First-principles data

crystal & space group & case & method & remark & result \\
\hline
InGaZnO$_{4}$ in the amorphous phase & - & O atom (neighbours Ga at 1.89 Å (which has 4 O), Ga at 2.04 Å (5 O), Zn at 2.08 Å (4 O), Zn at 2.16 Å (4 O); 3.71 Å from the defect) at an O vacancy (charge +2; the missing O was bonded to 1 Ga and 2 Zn; nearest metals Zn at 2.3 Å, Zn at 3.0 Å, Ga at 3.4 Å, Zn at 3.5 Å and Ga at 3.6 Å) & HSE06 on r²SCAN geometries & such values missed their lab check; a learned potential made the glass; includes a lasting rearrangement of the glass; the sign means little, as η is near 1 & oxygen-17 quadrupolar coupling C_Q 2.83 MHz; EFG tensor asymmetry 0.91 \\
BHCl$_{2}$(ads) → BCl$_{2}$(ads) + H(ads) on the Ru(0001) surface & - & - & r²SCAN+rVV10//rev-vdW-DF2 & the same calculation in rev-vdW-DF2 missed its lab check & barrier height from the adsorbed reactant to the transition state 0.16 eV; E$_{TS}$ − E(gas-phase reactant) -2.38 eV \\
Si(100)-(2×1), with one NH2 and one H on each dimer, and every NH2 on the same side of the row & - & surface Si atom (bonded to N and 2 Si, and to O of the adsorbate; 1.5 Å below the adsorbate-free surface's top heavy atom) beside reacted H2O2 (split into H2O (with no bond to the surface) and O (on Si)), coverage 0.85 per nm² & HSE06 ΔSCF on r²SCAN+rVV10 geometries & other products may be lower & Si 2p3/2 BE (vs. E$_{vac}$ of the adsorbate-free surface, one-point calibration to experiment) 104.79 eV; ΔE$_{B}$(Si 2p3/2) relative to the substrate line 1.43 eV \\
Al(CH$_{3}$CH(CH$_{2}$)CH$_{3}$)3F* → Al(CH$_{3}$CH(CH$_{2}$)CH$_{3}$)3* + F* on the Al-terminated Al$_{3}$Ti(110) surface & - & - & harmonic transition-state theory on r²SCAN+rVV10//rev-vdW-DF2 & the same calculation in rev-vdW-DF2 missed its lab check on barriers; only an estimate, as no saddle converged & lg(k$_{fwd}$/s⁻¹) at 200 °C 3.6; lg(k$_{fwd}$/s⁻¹) at 300 °C 5.3; lg(k$_{fwd}$/s⁻¹) at 400 °C 6.5; common logarithm of the rate constant of the back reaction in s⁻¹ per site, at 300 °C and unit coverages 10.5 \\
TiN(100) + 11.2 O/nm² (adsorbed on the bare surface) & - & A = 0.71 nm² per surface cell & r²SCAN+rVV10 & a rebuilt layer, which a real surface needn't reach; from a provisional projection; the slab may be too thin & ⟨ICOHP⟩ of O–Ti bonds, added O bound to 2 Ti -6.08 eV; mean oxygen–titanium bond order (ICOBI) for added oxygen bound to 2 Ti 0.96 \\
methylated amorphous SiO2 (a model of SiOCH), with 2.8 Si-CH3 and 1.4 OH per nm² & - & reaction [C4H9O3P]H* + Ru(EtCp)2 → [C4H9O3P]Ru(EtCp)* + EtCpH (Ru(EtCp)2 = bis(ethylcyclopentadienyl)ruthenium) at a full inhibitor layer of butylphosphonic acid (bound by BuPO3H2 + OH* → PC4H10O3* + H2O; 0.7 per nm²), 1.45 nm² cell & rev-vdW-DF2//r²SCAN+rVV10 & not checked against measurements; one patch of a glass that a learned potential made; the slab may have a lower form & ΔE$_{TS}$ (vs. separated reactants) 1.11 eV; surface reaction barrier starting from the adsorbed state 1.94 eV; reaction energy from the separated reactants to the adsorbed products 0.10 eV; net reaction energy with reactants and products at infinite separation 1.55 eV \\
gaseous B(iPr)Cl2 & - & name: dichloro(isopropyl)borane & ωB97M-V//ωB97X-D3(BJ) & - & energy of the relaxed cation relative to the cation at the neutral geometry -0.86 eV \\
perovskite SrTiO$_{3}$ with 1 substitutional Al_Ti and 1 interstitial H in 4 formula units & - & zero-stress geometry in P1, lowest-energy atomic arrangement found, axes chosen so that a$_{pc}$ ≤ b$_{pc}$ ≤ c$_{pc}$ & DFT (LDA) & not checked against measurements; the cell is polar, so this may be a frozen ferroelectric's response; omits the quantum motion that keeps real SrTiO3 non-polar; includes local shifts around the defects & ionic polarization calculated from formal charges 13.1 μC/cm2 \\
H/Ge(001)-(2×1) & - & reaction SiHSiH3(g) + H* → SiH2(SiH3)* (insertion in a surface bond) at a surface Ge atom, lateral cell area of 2.56 nm² & RPBE//r²SCAN+rVV10 & not checked against measurements; a structure isn't fully relaxed & reaction energy with the separated reactants as the zero of energy, to the product -2.45 eV \\
freestanding Hf$_{0.5}$Zr$_{0.5}$O$_{2}$ membrane with (010) faces and 4 cation layers, derived from the polar oIII polymorph (Pca2_1) & - & [001] polar axis, Hf and Zr on alternating atomic planes, H$_{2}$O adsorbed on both surfaces at 2 per 27 Å² each & PBEsol on r²SCAN+rVV10 geometries & not checked against measurements & E$_{form}$ from bulk monoclinic P21/c and free molecular H$_{2}$O at 0 K -5.1 meV per cation; energy of the uncleaved crystal above the bulk monoclinic phase (space group P21/c) 55.2 meV per cation \\
Fe & No. 229 & decohesion at a (110) layer of antimony atoms substituting for iron, Sb coverage 4.55 atoms nm⁻² or 1 per 4 primitive 1×1 cells, no net cell charge, cleavage through a 1.97 Å interlayer gap & r²SCAN on rescaled PBEsol geometries & the same calculation in PBEsol missed its lab check & change in relaxed work of separation per Sb atom (bulk-to-surface segregation energy, negative if embrittling) -2.30 eV; relaxed (W$_{sep}$ − W$_{sep}$,pure)/W$_{sep}$,pure -31.2 % \\
homogeneous gas-phase protolytic reaction between BCl$_{3}$ and HCOOH producing BCl$_{2}$OCHO and HCl & - & - & PBE0-D3(BJ)//ωB97X-D3(BJ) & the same calculation in ωB97M-V missed its lab check on activation energies; the saddle lies below the separated products & activation enthalpy at 298 K relative to the separated reactants on the singlet surface -14.9 kJ/mol \\
splitting of surface-bound Al(C$_{2}$H$_{5}$)$_{2}$(acac) into Al(C$_{2}$H$_{5}$)$_{2}$ and acac adsorbates on the Al$_{3}$Sc(111) surface terminated by aluminum and scandium & - & acac: acetylacetonate & rev-vdW-DF2 & DFT didn't follow the whole path & length of the breaking Al-O bond in the transition state 1.88 Å; ν$_{imag}$ of the transition state (magnitude, slab frozen) 63 cm-1; total net Bader charge of the adsorbed species in the TS geometry -1.89 e; zero-point energy correction to the forward activation energy -0.02 eV \\
Zn/Ta co-substituted wurtzite AlN with cation-site fractions of 4.17% Zn and 2.08% Ta & - & relaxed lattice parameters and positions (zero stress), one Al$_{45}$Zn$_{2}$TaN$_{48}$ SQS, no configurational averaging & hybrid DFT (HSE06) & - & static dielectric constant perpendicular to c at fixed strain 8.04; static dielectric constant along c at fixed strain 9.68 \\
uncharged aqueous species [Hf(C$_{2}$H$_{3}$O$_{2}$)(OH)$_{3}$(H$_{2}$O)$_{2}$] & - & distorted octahedral, singlet, ligand bound by 1 carboxyl O; ligand, in any protonation state: acetate & ωB97M-V/SMD//B3LYP-D4 with no outer waters & - & E$_{HOMO}$ -10.519 eV; LUMO energy (may be a diffuse state) 0.649 eV; continuum solvation energy -161.6 kJ/mol; magnitude of the dipole moment 10.49 D \\
a shorted capacitor of polar (Pca21) Hf0.5Zr0.5O2 (111) between Ru(0001) electrodes & - & 6 cation planes thick, ordered alloy, hcp Ru strained to fit the film, abrupt single-domain model, polarization counted from cubic fluorite, with 1/2 F added for each outermost cation at its top interface, polarized toward the top interface & PBEsol on r²SCAN+rVV10 geometries & not checked against measurements; includes any change in the interface's reconstruction & energy change from the stoichiometric interface (relative to F2 at 0 K, uncorrected) -3.52 eV per F added \\
gas-phase electron-impact dissociative ionization CoCl(CO) + e⁻ → CO⁺ + CoCl + 2e⁻ & - & - & ωB97M-V//ωB97X-D3(BJ) & not checked against measurements & 0 K thermochemical limit for the reaction 15.78 eV \\
CF$_{2}$ adsorption complex on Si$_{0.5}$Ge$_{0.5}$(100)-(2x1) at an chlorine coverage of one atom per dimer atom & - & 0.82 intact molecules per nm² & ωB97M-V//r²SCAN+rVV10 & not checked against measurements; one random arrangement of the alloy; at best metastable, as a reacted form is lower in r2SCAN+rVV10 & adsorption energy, defined as E(adsorbate/surface) − E(surface) − E(free adsorbate) -0.16 eV \\
C_Si–H complex near the interface between SiO$_{2}$ and the polar faces of 4H-SiC & - & distance from interface 1 5.8 Å, within 4H-SiC, (0001) Si-face in contact with SiO$_{2}$ & DFT (r2SCAN) & one site in one model; the passivant doesn't stay bonded at the defect; not checked against measurements & binding energy (positive if bound) relative to interstitial H 7.0 Å into the 4H-SiC (Fermi level at the VBM of 4H-SiC) 1.81 eV; binding energy (positive if bound) relative to interstitial H 7.0 Å into the 4H-SiC (Fermi level at mid-gap of 4H-SiC) 1.99 eV \\
freestanding HfO$_{2}$ membrane with (010) faces and 4 cation layers, derived from the polar oIII polymorph (Pca2_1) & - & polar axis [001], H$_{2}$O-covered surfaces (2 H$_{2}$O/26 Å² each) & one-shot HSE06 on r²SCAN+rVV10 orbitals and geometries & not checked against measurements & E$_{form}$ from bulk monoclinic P21/c and free molecular H$_{2}$O at 0 K 43.1 meV per cation; energy of the uncleaved crystal above the bulk monoclinic phase (space group P21/c) 71.9 meV per cation \\
clean In$_{2}$O$_{3}$(111) slab with the bixbyite structure & - & reaction InCl3(DME)* + 3 H* (on O) → In vacancy holding 3 H + InCl3(DME)(g) (DME = 1,2-dimethoxyethane) at a top In atom (originally bonded to 5 O), A = 1.78 nm² per surface cell & ωB97M-V//r²SCAN+rVV10 & not checked against measurements; a state may be metastable; the last uptake includes an O atom's return to its site & desorption energy of the volatile etch product 3.15 eV \\
AlCl3 adsorbed on W(110) & - & - & rev-vdW-DF2 & this method missed its lab check; some starts fell apart, so it may be short-lived & energy of adsorption (negative = exothermic) -2.45 eV; energy of formation from Al(s), HCl(g) and H$_{2}$(g) -5.46 eV \\
bare Cu(111) & - & reaction Ru(chd)(CO)3 → RuC8H7O2* + H* + CO* (in which further bonds part too; Ru(chd)(CO)3 = tricarbonyl(1,3-cyclohexadiene)ruthenium), 0.88 nm² cell & r²SCAN+rVV10 & this method missed its lab check on barriers; a lower, reacted state exists & surface reaction barrier starting from the adsorbed state 1.16 eV \\
scandium-doped wurtzite GaN (20.8% of cation sites) & - & relaxed lattice parameters and positions (zero stress), one Ga$_{38}$Sc$_{10}$N$_{48}$ SQS, no configurational averaging & DFT-PBEsol & not checked against measurements & longitudinal wave velocity along the c axis at constant electric displacement 7.31 km s⁻¹ \\